First-principles data

At the rev-vdW-DF2 level, CaLaY2Te4 in P2/m (+0.8% uniaxial strain along [001]) shows a N(E) within ~0.2 eV of E_F of 0.509 states/eV per atom, a ΔE vs. the undeformed cell of 0.190 meV/atom and a σ (uniaxial, tension positive) of 0.283 GPa.
According to DFT-PBEsol, Au4Ga3Bi3 in P3m1 (-0.5% biaxial strain in the (0001) plane) has a N(E) within ~0.2 eV of E_F of 0.395 states/eV per atom, a ΔE vs. the undeformed cell of 0.319 meV/atom and a half-trace of the in-plane stress tensor (compression negative) of -0.486 GPa.
According to DFT (LDA), Y2AsP in P4/mmm has a N(E) within ~0.2 eV of E_F of 0.098 states/eV per atom.
According to DFT-PBEsol, HfNbCGe in P-3m1 (-1.2% biaxial strain in the (11-20) plane) has a N(E) within ~0.2 eV of E_F of 0.365 states/eV per atom, a ΔE vs. the undeformed cell of 4.603 meV/atom and a half-trace of the in-plane stress tensor (compression negative) of -4.024 GPa.